First-principles data

the second intermediate in the aqueous oxidation of the Ga-As bond of Ga(OH)2(H2O)-AsH2 (a cluster model of GaAs) by H2O2 with H3O⁺, 3 further explicit waters, etchant at 1 mol/L, its parts already together, multistep oxidation; at this point: with the bond whole and no new group other than water on the metal after the oxidant has split; ωB97M-V/SMD//B3LYP-D4; Wiberg bond index (WBI) for the Ga-As bond to the departing group 0.69; IAO charge on the central Ga atom 1.21 e; net atomic charge of the leaving As from IAO population analysis 0.87 e